Computed values

[B2GP-PLYP-D3(BJ)//ωB97X-D3(BJ)] gaseous Co(CO)2(NO)(CNMe), name: dicarbonyl(methyl isocyanide)(nitrosyl)cobalt (remark: not checked against measurements): adiabatic ionization energy = 6.87 eV, adiabatic electron affinity = 0.13 eV, anion vertical detachment energy = 0.87 eV
[ωB97M-V//ωB97X-D3(BJ)] gaseous MoCl4(OEt), name: tetrachloro(ethoxo)molybdenum (remark: not checked against measurements; far from the other functionals; the ion is at best metastable): adiabatic ionization energy = 8.79 eV
[ωB97M-V//ωB97X-D3(BJ)] gaseous GaHI2, name: hydridodiiodogallium (remark: not checked against measurements): adiabatic ionization energy = 9.26 eV, adiabatic electron affinity = 1.60 eV
[CCSD(T)//ωB97X-D3(BJ)] gaseous RuH, name: ruthenium monohydride (remark: not checked against measurements; a ground state's spin is unsure): adiabatic ionization energy = 8.15 eV
[PBE0-D3(BJ)//ωB97X-D3(BJ)] gaseous CrOBr3, name: tribromooxochromium (remark: not checked against measurements; the double hybrid and the other functionals disagree; a ground state's spin is unsure): adiabatic ionization energy = 9.60 eV
[B2GP-PLYP-D3(BJ)//ωB97X-D3(BJ)] gaseous FeCl(CO), name: carbonylchloroiron (remark: not checked against measurements; spin-contaminated): adiabatic ionization energy = 7.85 eV, vertical electron affinity = 1.18 eV, adiabatic electron affinity = 1.49 eV, anion vertical detachment energy = 1.15 eV
[PBE0-D3(BJ)//ωB97X-D3(BJ)] gaseous Ru(EtCp)2, name: bis(ethylcyclopentadienyl)ruthenium (remark: not checked against measurements): adiabatic ionization energy = 6.82 eV
[PBE0-D3(BJ)//ωB97X-D3(BJ)] gaseous GaH2Cl, name: chlorodihydridogallium (remark: not checked against measurements): adiabatic ionization energy = 10.50 eV, vertical electron affinity = 0.28 eV, adiabatic electron affinity = 0.76 eV, anion vertical detachment energy = 1.70 eV
[B2GP-PLYP-D3(BJ)//ωB97X-D3(BJ)] gaseous WFCl2, name: dichlorofluorotungsten (remark: not checked against measurements; a ground state's spin is unsure): adiabatic ionization energy = 8.21 eV, adiabatic electron affinity = 1.42 eV, anion vertical detachment energy = 2.38 eV
[r2SCAN-D4//ωB97X-D3(BJ)] gaseous RuF3, name: ruthenium trifluoride (remark: not checked against measurements; a ground state's spin is unsure): adiabatic ionization energy = 10.34 eV
[B2GP-PLYP-D3(BJ)//ωB97X-D3(BJ)] gaseous Ru(dmae)2, name: bis(2-dimethylaminoethoxo)ruthenium (remark: not checked against measurements; a ground state's spin is unsure; spin-contaminated): adiabatic ionization energy = 5.70 eV
[ωB97M-V//ωB97X-D3(BJ)] gaseous LaCl(SMe), name: chloro(methanethiolato)lanthanum (remark: not checked against measurements): adiabatic ionization energy = 5.47 eV
[CCSD(T)//ωB97X-D3(BJ)] gaseous RuOF3, name: trifluorooxoruthenium (remark: not checked against measurements): adiabatic ionization energy = 10.94 eV, vertical electron affinity = 2.93 eV
[ωB97M-V//ωB97X-D3(BJ)] gaseous PtF3, name: platinum trifluoride (remark: not checked against measurements; a ground state's spin is unsure): adiabatic ionization energy = 11.76 eV
[r2SCAN-D4//ωB97X-D3(BJ)] gaseous MeN=CH2, name: N-methylmethanimine: adiabatic ionization energy = 8.73 eV
[r2SCAN-D4//ωB97X-D3(BJ)] gaseous Rh(OH), name: hydroxorhodium (remark: not checked against measurements; a ground state's spin is unsure): adiabatic ionization energy = 8.22 eV, adiabatic electron affinity = 1.13 eV